DFT results

HSE06 hybrid DFT predicts that Sc(OH)Br<sub>2</sub>·5H<sub>2</sub>O [#2] has a calculated lowest direct bandgap of 5.58 eV and a calculated E<sub>g</sub>^SOC of 5.50 eV.